Ga3MoO6 [R-3] by derived from the RPA on the spins' coupling (on r2SCAN+U's orbitals) -> lead of the best antiparallel order over parallel spins by the RPA 609 meV per magnetic atom
rhombohedral ZnAlSbSe [R3m] by DFT-HSE06 -> calculated least direct gap 0.99 eV
rhombohedral CoGa2VTe6 [R-3m] by r2SCAN+rVV10 -> largest atomic moment 2.36 μB, magnetisation 0.00 T, size of the spin polarisation at Fermi level 0.00 %, lead of parallel spins over the best other order -27.1 meV per magnetic atom
monoclinic FeSbO4 [P21/c] by r2SCAN+U -> bulk modulus 202 GPa